| Compound | Symmetry | Method | Remark | Mean electron mass [electron masses] |
|---|---|---|---|---|
| Na2MgSnBr6 | R3 | vdW-DF | doubtful | 0.90 |
| BeCdSSe | #156 | DFT (PBEsol) | - | 0.15 |
| La2InFeO6 | #148 | DFT (PBEsol) | not the ground state; doubtful | 3.65 |
| ordered AlP0.6As0.4 | #160 | DFT (PBEsol) | - | 0.32 |